Simulation summary

Compound	Space group	Case	Functional	Remark	Result
Sc$_3$In$_2$AlN$_6$	Amm2	$\mathrm{Pb_{In}}$ (site 2 of 2), Pb doping level: 25%	r2SCAN+rVV10	doubtful	total magnetic moment per cell 0.332 Bohr magnetons; highest spin magnetic moment among all atomic sites 0.062 Bohr magnetons
KLiMnCl6	P312	neutral O interstitial, 27-atom cell	optPBE-vdW	-	total magnetic moment per cell 11 Bohr magnetons; highest spin magnetic moment among all atomic sites 2.828 Bohr magnetons
ε-InSe	-	$\mathrm{Mn_{In}}$ (site 1 of 2), 1 out of 16	r2SCAN+rVV10	-	total magnetic moment per cell 4 Bohr magnetons; highest spin magnetic moment among all atomic sites 4.210 Bohr magnetons
orthorhombic BeSiN$_2$	Pna2$_1$	$\mathrm{Ga_{Be}}$, 1 out of 8	DFT-r2SCAN	-	total magnetic moment per cell 1 Bohr magnetons; highest spin magnetic moment among all atomic sites 0.076 Bohr magnetons
LiHFeAsO$_5$	P-1	$\mathrm{N_{O}}$ (site 4 of 5), 1 out of 20	r2SCAN+rVV10	not the ground state	total magnetic moment per cell 19 Bohr magnetons; highest spin magnetic moment among all atomic sites 4.129 Bohr magnetons
Ge3Si3N8	Cc	neutral Ge vacancy (site 1 of 3), 28-atom cell	DFT (LDA)	-	total magnetic moment per cell 2.005 Bohr magnetons; highest spin magnetic moment among all atomic sites 0.573 Bohr magnetons
Y2V2O7	C2/m	S substituting for O (site 3 of 3), 1 in 21	DFT-PBEsol	-	total magnetic moment per cell 6 Bohr magnetons; highest spin magnetic moment among all atomic sites 0.964 Bohr magnetons
CuHg$_2$AlS$_4$	I-4	$\mathrm{Au_{Hg}}$ (site 2 of 2), 1 out of 10	DFT-r2SCAN	-	total magnetic moment per cell 0.998 Bohr magnetons; highest spin magnetic moment among all atomic sites 0.161 Bohr magnetons
ordered InP$_{0.75}$As$_{0.25}$	I2$_1$2$_1$2$_1$	neutral $\mathrm{V_{As}}$, simulation box of 32 atoms	DFT-PBEsol	doubtful	total magnetic moment per cell 0.074 Bohr magnetons; highest spin magnetic moment among all atomic sites 0.007 Bohr magnetons
alpha-quartz SiO$_2$	P3$_2$21	$\mathrm{Cd_{Si}}$, 1 out of 18	PBEsol+SOC	-	total magnetic moment per cell 1.999 Bohr magnetons; highest spin magnetic moment among all atomic sites 0.353 Bohr magnetons; maximum absolute m$_{orb}$ over all atomic sites 0.023 Bohr magnetons
Li2SO4	Cmcm	N substituting for O (2-fold site), 1 in 24	DFT-PBEsol	-	total magnetic moment per cell 1 Bohr magnetons; highest spin magnetic moment among all atomic sites 0.472 Bohr magnetons
Zn$_3$Ga$_2$Si$_3$N$_8$	Cmm2	$\mathrm{Al_{Zn}}$ (4-fold site), 1 out of 6	B3PW91	doubtful	total magnetic moment per cell 0.000 Bohr magnetons; highest spin magnetic moment among all atomic sites 0.000 Bohr magnetons
Ta$_3$Nb$_2$CrC$_6$	P3m1	$\mathrm{Ni_{Cr}}$, 1 out of 4	AM05	doubtful	total magnetic moment per cell 5.702 Bohr magnetons
MnAuO$_3$	P-1	$\mathrm{H_{O}}$ (next to 1 Au and 2 Mn), 1 out of 18	DFT-r2SCAN	not the ground state	total magnetic moment per cell 25 Bohr magnetons; highest spin magnetic moment among all atomic sites 3.928 Bohr magnetons
InGaAl3As5	Cm	neutral As vacancy (site 2 of 5), 30-atom cell	DFT-r2SCAN	doubtful	total magnetic moment per cell 0.333 Bohr magnetons; highest spin magnetic moment among all atomic sites 0.044 Bohr magnetons
La$_2$Pd$_2$O$_5$	P4$_2$/m	$\mathrm{In_{Pd}}$, 1 out of 8	DFT-r2SCAN	-	total magnetic moment per cell 1 Bohr magnetons; highest spin magnetic moment among all atomic sites 0.583 Bohr magnetons
Na$_2$Mn$_3$Cl$_8$	R-3m	$\mathrm{Br_{Cl}}$ (3-fold site), 1 out of 16	TASK	-	total magnetic moment per cell 30 Bohr magnetons; highest spin magnetic moment among all atomic sites 4.637 Bohr magnetons
Ag2HgSiS4	I-42m	In substituting for Hg, 1 in 4	DFT-r2SCAN	doubtful	total magnetic moment per cell 0.467 Bohr magnetons; highest spin magnetic moment among all atomic sites 0.113 Bohr magnetons
cubic CaSiO3 perovskite	Pm-3m	Re substituting for Si, 1 in 8	DFT-r2SCAN	-	total magnetic moment per cell 3 Bohr magnetons; highest spin magnetic moment among all atomic sites 1.553 Bohr magnetons
anti-bixbyite Mg$_3$N$_2$	-	$\mathrm{Fe_{Mg}}$, 1 out of 24	DFT-r2SCAN	-	total magnetic moment per cell 4 Bohr magnetons; highest spin magnetic moment among all atomic sites 3.169 Bohr magnetons
pseudo-hollandite TlCr$_5$S$_8$	-	neutral $\mathrm{V_{Cr}}$ (site 1 of 3), simulation box of 28 atoms	DFT-PBEsol	not the ground state; doubtful: it relaxed to a cell whose proportions differ from the given one's by over 8%	total magnetic moment per cell 24 Bohr magnetons; highest spin magnetic moment among all atomic sites 2.660 Bohr magnetons
KIBr$_2$	R-3m	neutral $\mathrm{V_{Br}}$, simulation box of 28 atoms	r2SCAN+D3(BJ)	-	total magnetic moment per cell 1 Bohr magnetons; highest spin magnetic moment among all atomic sites 0.467 Bohr magnetons
ordered Sn$_{0.0625}$Ge$_{0.875}$Si$_{0.0625}$	R3m	neutral $\mathrm{V_{Ge}}$ (site 4 of 14), simulation box of 48 atoms	WC	doubtful	total magnetic moment per cell 0.001 Bohr magnetons
WN2	Fd-3m	Nb substituting for W, 1 in 8	DFT-r2SCAN	doubtful	total magnetic moment per cell 0.184 Bohr magnetons; highest spin magnetic moment among all atomic sites 0.019 Bohr magnetons
KNaSn$_2$Cl$_6$	R3	neutral $\mathrm{V_{Cl}}$ (site 1 of 2), simulation box of 30 atoms	TASK	-	total magnetic moment per cell 1 Bohr magnetons; highest spin magnetic moment among all atomic sites 0.400 Bohr magnetons
BaGeAs2O8	C2/m	neutral As vacancy, 36-atom cell	r2SCAN+rVV10	-	total magnetic moment per cell 1 Bohr magnetons; highest spin magnetic moment among all atomic sites 0.665 Bohr magnetons
cubic Na$_3$PSe$_4$	I-43m	$\mathrm{Sb_{Se}}$, 1 out of 16	DFT-r2SCAN	-	total magnetic moment per cell 1 Bohr magnetons; highest spin magnetic moment among all atomic sites 0.279 Bohr magnetons
kyanite (Al2SiO5)	P-1	Cu substituting for Si (site 2 of 2), 1 in 8	r2SCAN+D4	doubtful: the cell isn't fully relaxed	total magnetic moment per cell 3 Bohr magnetons; highest spin magnetic moment among all atomic sites 1.097 Bohr magnetons
manganese tungstate	Cmcm, #63	neutral Mn vacancy (V_Mn), 36-site supercell	DSH	not the ground state	total magnetic moment per cell 23 Bohr magnetons; highest spin magnetic moment among all atomic sites 4.409 Bohr magnetons
Cs$_2$Li$_4$AsSb	Pmm2	$\mathrm{Zn_{Li}}$ (next to 1 As, 3 Li and 2 Sb), 1 out of 16	optB88-vdW	doubtful	total magnetic moment per cell 0.000 Bohr magnetons; highest spin magnetic moment among all atomic sites 0.000 Bohr magnetons
Rb2CrF5	P4/mmm	S substituting for F (2-fold site), 1 in 20	r2SCAN+rVV10	-	total magnetic moment per cell 1 Bohr magnetons; highest spin magnetic moment among all atomic sites 2.508 Bohr magnetons
Cu$_2$B$_2$S$_3$Se	C2	$\mathrm{As_{S}}$ (site 2 of 2), 1 out of 12	r2SCAN+rVV10	-	total magnetic moment per cell 1 Bohr magnetons; highest spin magnetic moment among all atomic sites 0.144 Bohr magnetons